{"compound": "initially bare amorphous HfO2, then modified (O replaced by 2 F: 7.5 per nm²)", "system": "recoil ejection of HfF5 from the surface, kick along the outward normal to the group HfF5 as a whole with ligands that it shared with its neighbours, which has 2 Hf-F and 4 F-Hf bonds to the surface and whose Hf lies 1.82 Å below the highest atom, 1.19 nm² cell at 0 K, one trajectory after a recoil of 16.5 eV", "method": "r2SCAN molecular dynamics", "remark": "may be off, as the trajectory didn't conserve energy well; a learned potential made the glass", "magnetic moment summed over the atomic spheres of the HfF5 at 15.78 fs [μB]": 0.00, "magnetic moment summed over the atomic spheres of the HfF5 at 31.91 fs [μB]": 0.00, "magnetic moment summed over the atomic spheres of the HfF5 at 50.57 fs [μB]": 0.00, "magnetic moment summed over the atomic spheres of the HfF5 at 73.06 fs [μB]": 0.00, "magnetic moment summed over the atomic spheres of the HfF5 at 95.57 fs [μB]": 0.00, "magnetic moment summed over the atomic spheres of the HfF5 at 118.37 fs [μB]": 0.00}